crystal  space group  system  theory  remark  result
WSi₂  I4/mmm  Co-for-W substitution (CoW)  DFT (r2SCAN)  not checked against measurements; it's magnetic in only some functionals  formation energy relative to the most stable Co site in the extreme W-rich limit, where a native defect has zero formation energy 3.85 eV; formation energy relative to the most stable Co site in the extreme Si-rich limit, where a native defect has zero formation energy 0.00 eV; formation energy relative to the most stable Co site, at the midpoint of the chemical potential range 0.00 eV
CuAl  C2/m  Co on Al's site, the 4i Al site whose nearest neighbor is Cu at 2.50 Å, cell with β = 125°  RPBE  not checked against measurements  formation energy relative to the most stable Co site in the extreme Cu-rich limit, where a native defect has zero formation energy 1.94 eV; formation energy relative to the most stable Co site in the extreme Al-rich limit, where a native defect has zero formation energy 2.74 eV; formation energy relative to the most stable Co site, at the midpoint of the chemical potential range 2.34 eV
Al3Nb  I4/mmm  Co on Al's site, the 2b Al site, D022 structure  DFT-PBEsol  not checked against measurements  formation energy relative to the most stable Co site in the extreme Al-rich limit, where a native defect has zero formation energy 2.63 eV; formation energy relative to the most stable Co site in the extreme Nb-rich limit, where a native defect has zero formation energy 0.28 eV; formation energy relative to the most stable Co site, at the midpoint of the chemical potential range 0.58 eV
Al₃Ni₂  P-3m1  Co-for-Ni substitution (CoNi)  DFT (r2SCAN)  not checked against measurements  formation energy relative to the most stable Co site in the extreme Ni-rich limit, where a native defect has zero formation energy 0.43 eV; formation energy relative to the most stable Co site in the extreme Al-rich limit, where a native defect has zero formation energy 0.00 eV; formation energy relative to the most stable Co site, at the midpoint of the chemical potential range 0.00 eV
Mo3Al  Pm-3n  Co on Mo's site  DFT (r2SCAN)  not checked against measurements; it's magnetic in only some functionals  formation energy relative to the most stable Co site in the extreme Mo-rich limit, where a native defect has zero formation energy 1.58 eV; formation energy relative to the most stable Co site in the extreme Al-rich limit, where a native defect has zero formation energy 0.00 eV; formation energy relative to the most stable Co site, at the midpoint of the chemical potential range 0.20 eV
NbSi₂  P6₂22  Co-for-Nb substitution (CoNb)  RPBE  not checked against measurements; it's magnetic in only some functionals  formation energy relative to the most stable Co site in the extreme Nb-rich limit, where a native defect has zero formation energy 2.63 eV; formation energy relative to the most stable Co site in the extreme Si-rich limit, where a native defect has zero formation energy 0.00 eV; formation energy relative to the most stable Co site, at the midpoint of the chemical potential range 0.00 eV
ScAl₃  Pm-3m  Co-for-Al substitution (CoAl)  RPBE  not checked against measurements; it's magnetic in only some functionals  formation energy relative to the most stable Co site in the extreme Al-rich limit, where a native defect has zero formation energy 0.44 eV; formation energy relative to the most stable Co site in the extreme Sc-rich limit, where a native defect has zero formation energy 0.00 eV; formation energy relative to the most stable Co site, at the midpoint of the chemical potential range 0.00 eV